DFT results

SrLa4Pt4 (I4/m) was studied in r²SCAN (remark: with spin-orbit coupling), where its energy above competing phases equals 41 meV/atom.

AgZn2AlTe4 (I-42m, No. 121) was studied in r²SCAN, where its calculated band gap equals 1.58 eV.

La2RhAl4Ge2 (I4/mmm) was studied in r²SCAN, where its calculated band gap equals 0.00 eV.

Cu16Hg6InGe8SbS32 (Cm, No. 8) (spin-unpolarized) was studied in r²SCANh, where its calculated band gap equals 0.29 eV.

Ba3SiI2 (Fddd, No. 70) was studied in r²SCAN+rVV10, where its shear modulus equals 13 GPa and its Young's modulus equals 32 GPa.

an Y3Ni2Ga9(011) slab (Immm, No. 71) (spin-unpolarized) was studied in r²SCAN, where its surface energy equals 1.17 J/m².

Sr3Ag2Ga9 (Immm) was studied in r²SCAN, where its volume equals 20.8 Å³ per atom.

a MgAuIn(0001) slab (P-62m, No. 189) was studied in r²SCAN+rVV10, where its surface energy equals 0.95 J/m².

Within r²SCAN+rVV10, Sn5SbTe4 (I4/m, No. 87) is found to have a volume of 30.8 Å³ per atom.

Within r²SCAN+rVV10, Cs4CaBr6 (R-3c, No. 167) is found to have a volume of 41.1 Å³ per atom.

Within HSE06, Ba3Sb2O6 (P-1) is found to have a calculated band gap of 3.87 eV.

ZrSe3 (P2_1/m, No. 11) was studied in vdW-DF-cx, where its exfoliation energy equals 22.3 meV/Å², its depth of a free layer's highest filled level below the vacuum's equals 5.306 eV, its net moment of a free layer equals 0 μB per nm², its calculated excess of a free layer's least direct gap over its band gap equals 0.25 eV and its calculated excess of a free layer's band gap over the crystal's equals 0.25 eV.